* Zr8CO3 [C2/m]: GGA-PBEsol formation energy -1.55 eV/atom
* Mg2Ga2SeS4 [P-3m1]: r2SCAN+rVV10 formation energy -1.16 eV/atom